DFT results

Task: estimate the RPBE//rev-vdW-DF2 result for the reaction RuH(PF3)2* → RuH(PF3)* + PF3* on Al/Ru-terminated RuAl(110) (remark: this method puts whole depositions too far uphill; a ligand is bound by another atom than usual).
Answer: reaction energy (each species adsorbed separately) -0.73 eV

Task: estimate the HSE06-D3(BJ)//r2SCAN+rVV10 result for the reaction O-H* + O-GaCl2* → (O)2GaCl* + HCl (later ligand exchange; following O-H* + GaCl3 → O-GaCl2* + HCl; the grafted Ga is bonded to one O and one OH of the surface) on amorphous SiO2 with 4.1 OH per nm² (1.45 nm² cell) (remark: not checked against measurements; one patch of a glass that a learned potential made).
Answer: reaction energy (to the separated products, at the best site found) 1.86 eV